DFT results

CoSi2(111)/monoclinic HfO2(10-1) interface
functional: r²SCAN+rVV10
remark: this method failed a lab check: work of separation
interfacial work of separation: 1.43 J/m^2

AlAs(110)/PbZrO3(001) interface
functional: r²SCAN+rVV10
interfacial work of separation: 1.20 J/m^2
shortest nearest-neighbour distance across the interface: 1.77 Å
potential step due to the interface dipole: 2.42 eV

TaS2(0001)/Cu2HgGeS4(001) interface
functional: r²SCAN+rVV10
remark: this method failed a lab check: work of separation
interfacial work of separation: 0.499 J/m^2

P-3m1 SrMg2Bi2(0001) on F-43m AlAs(110)
functional: r²SCAN+rVV10
interfacial work of separation: 0.749 J/m^2
shortest nearest-neighbour distance across the interface: 2.54 Å
potential step due to the interface dipole: -1.07 eV

Sc5Si3(10-10)/La2O2Se(01-11) interface
functional: r²SCAN+rVV10
remark: this method failed a lab check: work of separation
interfacial work of separation: 1.48 J/m^2

Hf(0001)/Sc2O2S(0001) interface
functional: r²SCAN+rVV10
remark: this method failed a lab check: work of separation
interfacial work of separation: 1.79 J/m^2

Sn(101)/Ta3B2(110) interface
functional: r²SCAN+rVV10
interfacial work of separation: 3.32 J/m^2
shortest nearest-neighbour distance across the interface: 2.91 Å
work function of Sn minus that of Ta3B2: -0.705 eV

BaPd(010)/YPt3(100) interface
functional: r²SCAN+rVV10
interfacial work of separation: 2.53 J/m^2
shortest nearest-neighbour distance across the interface: 2.75 Å
work function of BaPd minus that of YPt3: -2.99 eV

TiAl3(001)/Cr5B3(001) interface
functional: r²SCAN+rVV10
interfacial work of separation: 5.43 J/m^2
shortest nearest-neighbour distance across the interface: 2.37 Å
work function of TiAl3 minus that of Cr5B3: -1.11 eV

Pnna BiTaO4(010) on F-43m ZnS(110)
functional: r²SCAN+rVV10
interfacial work of separation: 0.523 J/m^2
shortest nearest-neighbour distance across the interface: 1.95 Å
potential step due to the interface dipole: -2.56 eV

ScS(100)/PtS2(0001) interface
functional: r²SCAN+rVV10
remark: this method failed a lab check: work of separation
interfacial work of separation: 1.00 J/m^2

Bi(0001) deposited on Zr-terminated CaZrO3(010)
functional: r²SCAN+rVV10
remark: this method failed a lab check: a work of adhesion's change between two substrates
interfacial work of separation: 0.420 J/m^2
W_adh (upper limit 2 × metal surface energy): 0.415 J/m^2
Young contact angle θY: 70.4 °

Ag(111)/Pd3Te2(110) interface
functional: r²SCAN+rVV10
interfacial work of separation: 1.80 J/m^2
shortest nearest-neighbour distance across the interface: 2.67 Å
work function of Ag minus that of Pd3Te2: -0.542 eV

Fm-3m NdS(100) on Fm-3m Au(100)
functional: r²SCAN+rVV10
interfacial work of separation: 2.02 J/m^2
shortest nearest-neighbour distance across the interface: 3.18 Å
work function of NdS minus that of Au: -2.78 eV

Pt(111)/Ni(111) interface, fit 2
functional: r²SCAN+rVV10
interfacial work of separation: 4.35 J/m^2
shortest nearest-neighbour distance across the interface: 2.41 Å
work function of Pt minus that of Ni: 0.875 eV

cubic ZrO2(110)/tetragonal BaTiO3(110) interface
functional: r²SCAN+rVV10
interfacial work of separation: 1.77 J/m^2
shortest nearest-neighbour distance across the interface: 1.86 Å